Simulation summary

B20 ruthenium monosilicide, In(Si) defect; hybrid DFT (HSE06); acceptor ionization energy (0/-1): 0.01 eV; E_c − ε(0/-1): 0.75 eV
FeSi4As4 (space group P1), V(Fe) defect; r²SCAN with HSE06 band edges; acceptor ionization energy (0/-1): 1.30 eV; E_c − ε(0/-1): 0.44 eV; ε(-1/-2) − E_v: 1.56 eV; E_c − ε(-1/-2): 0.19 eV
strontium indium tantalum oxide (Sr2InTaO6) (space group I4/m), V(Sr) defect; hybrid DFT (HSE06) (remark: further charges may be stable; The perfect crystal gains by a distortion that a defect or a carrier set off in another calculation, so it is probably unstable at 0 K, and these numbers are for the undistorted form); ε(+4/+3) − E_v: 0.27 eV; E_c − ε(+4/+3): 5.63 eV; ε(+3/+2) − E_v: 0.65 eV; E_c − ε(+3/+2): 5.25 eV; ε(+2/-2) − E_v: 1.03 eV; E_c − ε(+2/-2): 4.87 eV
orthopyroxene magnesium metagermanate, H(i) defect; DD-RSH-CAM; ε(+1/-1) − E_v: 5.87 eV; E_c − ε(+1/-1): 1.28 eV
CaCuAs (space group P63/mmc), interstitial H; hybrid DFT (HSE06); acceptor ionization energy (0/-1): 0.00 eV; E_c − ε(0/-1): 0.52 eV
lanthanum magnesium zinc telluride (La2MgZnTe5) (space group Cmc2_1), V(Mg) defect; hybrid DFT (HSE06) (remark: further charges may be stable); ε(+2/0) − E_v: 0.12 eV; E_c − ε(+2/0): 1.25 eV
magnesium zinc telluride (MgZn2Te3) (space group Cc), V(Zn) defect, on the 4a site, fractional coordinates 0.0, 0.25, 0.5; r²SCAN+rVV10 with HSE06 band edges (remark: further charges may be stable); ε(-1/-2) − E_v: 0.98 eV; E_c − ε(-1/-2): 1.61 eV
monoclinic zirconia (space group P2_1/c), Nb(Zr) defect; PBE0; ε(+1/0) − E_v: 4.17 eV; acceptor ionization energy (0/-1): 4.82 eV